Calculated properties

Crystal, Space group, Case, Theory, Remark, Maximum zone-center phonon frequency (no LO-TO splitting) [cm-1]
Ge2SeTe, R3m, -, r2SCAN+rVV10, without LO-TO splitting, 218
GaAl2BP4, R3m, at the lattice parameters of GaAl2BAs4, PBEsol, without LO-TO splitting, 656
CaZnSSe, Pmm2, -, r2SCAN, without LO-TO splitting, 286
BeCd4Se3Te2, Imm2, at p = 1 GPa, PBEsol, without LO-TO splitting, 442